{"formula": "Mg3Ga2S6", "sg": "R3, No. 146", "case": "temperature: 600", "xc": "r2SCAN", "r2SCAN BTE lattice thermal conductivity along c at 600 K [W m-1 K-1]": 2.95}
{"formula": "CsMgScS3", "sg": "Cmcm, No. 63", "case": "temperature: 600", "xc": "r2SCAN", "r2SCAN BTE lattice thermal conductivity along c at 600 K [W m-1 K-1]": 1.32}
{"formula": "MgAl2O4 spinel", "sg": "Fd-3m, No. 227", "case": "temperature: 600", "xc": "r2SCAN", "r2SCAN BTE lattice thermal conductivity along c at 600 K [W m-1 K-1]": 15.42}
{"formula": "scheelite ZrGeO4", "case": "temperature: 600", "xc": "r2SCAN", "r2SCAN BTE lattice thermal conductivity along c at 600 K [W m-1 K-1]": 5.03}
{"formula": "Al5Sb3Te3", "sg": "Pmm2, No. 25", "case": "temperature: 600", "xc": "r2SCAN+rVV10", "r2SCAN BTE lattice thermal conductivity along c at 600 K [W m-1 K-1]": 3.02}
{"formula": "zinc-blende BeSe", "sg": "F-43m", "case": "temperature: 600", "xc": "r2SCAN+rVV10", "r2SCAN BTE lattice thermal conductivity along c at 600 K [W m-1 K-1]": 53.83}